DFT results

Crystal & Symmetry & experiment & Theory & Formation enthalpy [eV/atom] \\
\hline
Hf$_5$Si$_3$ & P6$_3$/mcm, no. 193 & formation enthalpy = -133.5 kcal/mol, or -0.7236 eV/atom (298 K) & r2SCAN & -0.79 \\
Tl2TiS4 & Pbca & - & r2SCAN & -0.87 \\
LaMgGa & P$\bar{6}$2m, no. 189 & - & PBEsol & -0.48 \\
Ca4TeS3 & Pm-3m & - & HSE06 & -2.11 \\